Computed values

compound  method  remark  result
the reaction AlH(CH3)F* → AlH(CH3)* + F* on Al/Ir-terminated IrAl(110)  rev-vdW-DF2  the saddle has no imaginary mode on a rigid slab  Al-F bond length in the transition state (breaking bond) 3.26 angstrom; net QTAIM charge on the adsorbate in the transition state 0.19 e; ZPE correction to E<sub>a</sub>,fwd -0.02 eV
F atom transfer from adsorbed Al(CH<sub>3</sub>)<sub>3</sub>F to the Al-terminated Al<sub>3</sub>Ti(110) surface, leaving Al(CH<sub>3</sub>)<sub>3</sub>*  rev-vdW-DF2  -  Al-F bond length in the transition state (breaking bond) 2.42 angstrom; magnitude of the TS imaginary frequency with the slab atoms held fixed 197 cm⁻¹; net QTAIM charge on the adsorbate in the transition state -1.10 e; ZPE correction to E<sub>a</sub>,fwd 0.00 eV
the reaction Al(N(CH3)2)2F* → Al(N(CH3)2)2* + F* on Al-terminated RuAl(100)  rev-vdW-DF2  -  Al-F bond length in the transition state (breaking bond) 3.49 angstrom; magnitude of the TS imaginary frequency with the slab atoms held fixed 94 cm⁻¹; net QTAIM charge on the adsorbate in the transition state -0.88 e; ZPE correction to E<sub>a</sub>,fwd -0.04 eV
F atom transfer from adsorbed AlH(CH<sub>3</sub>)F to the Al-terminated Al<sub>3</sub>Ta(110) surface, leaving AlH(CH<sub>3</sub>)*  rev-vdW-DF2  -  Al-F bond length in the transition state (breaking bond) 2.77 angstrom; magnitude of the TS imaginary frequency with the slab atoms held fixed 99 cm⁻¹; net QTAIM charge on the adsorbate in the transition state -1.17 e; ZPE correction to E<sub>a</sub>,fwd -0.03 eV